First-principles data

Crystal & Space group & Functional & Optimally tuned α_SR [%] & ⟨r²⟩ − ⟨r⟩² of the Wannier function used for tuning [Å²] \\
\hline
NaMgSb & P4/nmm & an optimally tuned hybrid (PBE-based) & 32.2 & 3.71 \\
RbPb2ClF4 & P4/mmm & an optimally tuned hybrid (PBE-based) & 37.8 & 2.11 \\
double perovskite K2LiInF6 & - & an optimally tuned hybrid (PBE-based) & 42.4 & 0.66 \\
rubidium cadmium tribromide (RbCdBr3) & Pnma, No. 62 & an optimally tuned hybrid (PBE-based) & 49.0 & 1.88 \\
Ba3 S5 Ti1 & I4/mcm, No. 140 & an optimally tuned hybrid (PBE-based) & 31.3 & 2.76 \\
Br1 Cu1 Se1 Te1 & P21/c, No. 14 & an optimally tuned hybrid (PBE-based) & 26.8 & 0.62 \\
Sr4PbO5 & P21/m & an optimally tuned hybrid (PBE-based) & 27.5 & 1.33 \\
Hf2 N5 Sc1 Ti1 & Cm, No. 8 & an optimally tuned hybrid (PBE-based) & 13.5 & 1.89 \\
Ca2LaH7 & P3m1 & an optimally tuned hybrid (PBE-based) & 42.1 & 1.52 \\
Ca4 S3 Se1 & Cmmm, No. 65 & an optimally tuned hybrid (PBE-based) & 36.8 & 2.10 \\
SrMg(CO3)2 & R-3 & an optimally tuned hybrid (PBE-based) & 36.5 & 1.64 \\
K1 Li2 Nb1 O4 & P3121, No. 152 & an optimally tuned hybrid (PBE-based) & 27.0 & 1.17 \\